Calculated properties

| compound | space group | system | method | bulk modulus [GPa] |
|---|---|---|---|---|
| Cs4Pd2Te3Se | C2/m | Cm-type order, 0% pairs of dissimilar atoms | PBEsol | 24 |